Simulation summary

Task: estimate the PET-OMAD-S (machine-learned potential) result for orthorhombic LaYAu2Ge2 in Imm2 (remark: doubtful: the cell and its end members may not have kept one structure).
Answer: energy of mixing from LaAuGe and YAuGe in the P63/mmc structure 11.02 meV/atom